Calculated properties

a-Si3N4 with F and NH after structural rearrangement, one impact of a neutral 50 eV Ar atom, at normal incidence, lateral offsets 0.33 Å from H (1.0 Å down from the top) and 0.78 Å from N (1.8 Å down from the top), surface at 0 K, at F_max on the projectile; r2SCAN molecular dynamics (remark: one trajectory, not a mean; a learned potential made the glass); force on the projectile 25.3 eV/Å; distance from the projectile to the nearest H atom 1.52 Å; kinetic energy of the projectile 32.90 eV
a-SiO2 surface at a free OH coverage of 1.4 per nm², one impact of a neutral 25 eV O atom, at normal incidence, lateral offsets 0.34 Å from O (0.6 Å down from the top) and 1.46 Å from Si (1.2 Å down from the top), surface at 0 K, at F_max on the projectile; r2SCAN molecular dynamics (remark: one trajectory, not a mean; a learned potential made the glass); force on the projectile 65.5 eV/Å; distance from the projectile to the nearest O atom 0.99 Å; kinetic energy of the projectile 10.52 eV
bare (110) face of Mo, one impact of a neutral 75 eV Ar atom, at normal incidence, aiming point 0.1 Å from the highest Mo atom, line of incidence 0.10 Å from surface Mo and 1.47 Å from Mo at a depth of 2.1 Å, substrate at 0 K, when the force on the projectile peaks; r2SCAN molecular dynamics (remark: one trajectory, not a mean); force on the projectile 204.2 eV/Å; distance from the projectile to the nearest Mo atom 1.23 Å; depth of the projectile (below the host's highest atom, negative above it) -1.13 Å; kinetic energy of the projectile 9.43 eV
(100)-oriented Si slab with a 2×1 reconstruction and every dimer atom singly terminated by Cl, one impact of a neutral 25 eV F atom, perpendicular incidence, target point 0.1 Å from the highest Si, line 0.75 Å from Cl lying 1.9 Å above the top and 0.10 Å from Si lying at the top, substrate at 0 K, snapshot at the projectile's force maximum; r2SCAN molecular dynamics (remark: one trajectory, not a mean); force on the projectile 48.7 eV/Å; distance from the projectile to the nearest Cl atom 1.18 Å; depth of the projectile (below the host's highest atom, negative above it) -2.64 Å; kinetic energy of the projectile 12.92 eV